Calculated properties

crystal	space group	system	method	remark	result
FeIrPt6	I4/mmm	-	PET-OMat-S (machine-learned potential)	-	shear modulus (Hill average) 81.69 GPa; Young's modulus (Hill average) 211.1 GPa; elastic constant C11 255.2 GPa; elastic constant C12 141.8 GPa; elastic constant C13 120.5 GPa; elastic constant C33 246.4 GPa
Ba2Al	I4/mmm	Pb substituting for Al, 1 in 9	r2SCAN	-	substitution energy -1.2 eV
Mg-Rh-In compound MgRhIn$_{2}$	Cmcm, No. 63	-	LDA	doubtful: it includes the strain energy of another functional's geometry	energy of formation -0.4 eV per atom
Cr-Fe compound Cr$_{5}$Fe$_{3}$	Cmmm, No. 65	-	r2SCAN	-	lattice constant a 2.845 Å; lattice constant b 3.985 Å; lattice constant c 16.07 Å; density 7.792 g/cm³; mean distance to the nearest neighbour 2.447 Å; shortest distance between two atoms 2.446 Å
BSe	Fmm2	-	v2-sregTM	doubtful	mean electron mass 0.38 electron masses
Y$_{2}$SiS	I4$_{1}$/amd, No. 141	neutral missing yttrium atom, 32 atoms/cell	PBEsol	-	density of states within about 0.4 eV of the Fermi level 0.412 states/eV per atom
Mg-Y-Zr compound Mg$_{6}$Y$_{2}$Zr	P6/mmm, No. 191	-	WC	-	density of states within about 0.2 eV of the Fermi level 0.899 states/eV per atom; shear modulus (Hill average) 28.80 GPa; Young's modulus (Hill average) 71.78 GPa; elastic constant C11 104.4 GPa; elastic constant C12 23.49 GPa; elastic constant C13 23.48 GPa
RbScCr2O8	C2/m	neutral Sc vacancy, 48-atom cell, from the pure elements	r2SCAN	doubtful: the cell, or its vacuum, may be too small for this result	defect formation energy 14.7 eV
AgTl$_{2}$VCl$_{6}$ (silver thallium vanadium chloride)	-	slab model of the (10$\bar{1}$0) surface, ≈12-Å-thick layer with the outermost Cl substituted by Br, indices in the ordered crystal's lattice basis	HSE06	doubtful	calculated band gap 2.4 eV
Pb3CdSSe3	Cm	-	HISS	-	calculated smallest direct gap 1.585 eV; hole mass (harmonic mean over directions) 0.248 m_e
La-Co-Rh-Pt compound La$_{2}$CoRh$_{3}$Pt$_{6}$	C2/m, No. 12	-	HSE06	not the ground state	calculated band gap 0.0 eV
C11b Ti$_{2}$Pd	-	iron-for-palladium substitution, 1 of 9 replaced	PBEsol	-	density of states within about 0.4 eV of the Fermi level 0.785 states/eV per atom
ordered Mg$_{0.5}$Zn$_{0.5}$S	Pna2$_{1}$, No. 33	neutral zinc-on-magnesium antisite defect, relative to the pure elements, supercell of 32 atoms	HSE06	-	defect formation energy 1.2 eV
Ga$_{2}$Al$_{3}$BSb$_{5}$As	Cm, No. 8	-	MACE-MPA-0 (machine-learned potential)	-	longitudinal speed of sound in a polycrystal 4.309 km/s; transverse speed of sound in a polycrystal 2.287 km/s; elastic Debye temperature 254.6 K
Cu4In4SeS7	Imm2	-	HSE06	doubtful: it includes the strain energy of another functional's geometry	energy of mixing from CuInS2 and CuInSe2 in the P-4m2 structure 4.016 meV/atom
L21 ErCu2In	-	-	HISS	-	net moment 0.8 μB per atom
θ-Al$_{2}$O$_{3}$	C2/m, No. 12	rhodium-for-aluminum substitution (6-fold site), 1 of 24 replaced	HSE06	-	substitution energy 5.8 eV
Ti-Zn compound Ti$_{4}$Zn	I4/mmm, No. 139	tantalum-for-titanium substitution (next to 12 Ti), 1 of 20 replaced	r²SCAN+rVV10+SOC	doubtful: it includes the strain energy of another functional's geometry	substitution energy 0.1 eV
Cr-Mn-Ni compound CrMn$_{2}$Ni$_{5}$	I4/mmm, No. 139	-	PBEsol	doubtful	volume 11 Å³ per atom
Ti-Zn-Ga compound Ti$_{3}$Zn$_{2}$Ga	P4/mmm, No. 123	(110) surface plane, t$_{film}$ = 7.9 Å	r²SCAN+SOC	-	work function 4.0 eV
Nb-Ni compound NbNi$_{2}$	Cmcm, No. 63	(001) surface plane, t$_{film}$ = 11.0 Å	HSEsol	-	density of states within about 0.2 eV of the Fermi level 0.435 states/eV per atom
fcc Cu	-	-	LDA	-	density of states within about 0.4 eV of the Fermi level 0.288 states/eV per atom
WMo3S4Te4	Cm	neutral Te vacancy (site 1 of 4), 24-atom cell, from the pure elements	rVV10	-	defect formation energy 2.0 eV
CaMgGe (calcium magnesium germanide)	Pnma, No. 62	(001) surface plane, t$_{film}$ = 8.3 Å	LDA	-	electron affinity 2.6 eV
K$_{2}$Li$_{2}$RhO$_{4}$ (potassium lithium rhodium oxide)	C2/m, No. 12	-	MS1	-	largest spin moment on one atom 0.591 μB
VB2F8	C2/m	neutral F vacancy (site 1 of 3), 33-atom cell	r²SCAN+rVV10	-	net spin moment of the cell 10 μB; largest spin moment on one atom 2.578 μB
K2MnGeF6	R-3	(10-10) surface, 7.0 Å film	PBEsol	-	net moment 0.5 μB per atom
Mo-Co-Al compound MoCo$_{2}$Al	P4/mmm, No. 123	-	HSE06	-	density of states within about 0.2 eV of the Fermi level 0.236 states/eV per atom; mean Fermi velocity 7.613 10⁵ m/s
Zr$_{5}$Te$_{6}$ (zirconium telluride)	P$\bar{3}$m1, No. 164	lead-for-zirconium substitution (site 4 of 4), 1 of 15 replaced	HSE06	-	density of states within about 0.4 eV of the Fermi level 0.444 states/eV per atom
ordered SnS$_{0.5}$Se$_{1.5}$	P1, No. 1	-	SCAN	-	calculated widest gap near the Fermi level 0.991 eV; calculated gap between filled and empty levels 0.991 eV
(11$\bar{2}$0) Sc$_{4}$GaC$_{2}$Bi surface	P$\bar{6}$m2, No. 187	t$_{film}$ = 5.0 Å	LDA	-	work function 3.8 eV
Hf-Fe-Pt compound HfFe$_{4}$Pt	F$\bar{4}$3m, No. 216	titanium-for-hafnium substitution, 1 of 4 replaced	PBEsol	doubtful	lattice constant a 6.720 Å; mean distance from the doped site to its 16 nearest neighbours 2.794 Å; change in volume per atom -1.442 %